Simulation summary

Crystal	Space group	Case	Functional	Cell volume per atom [Å^3/atom]
Co2ZrGe2	I4/mmm	+1.6% biaxial strain in the (110) plane	r2SCAN+rVV10	15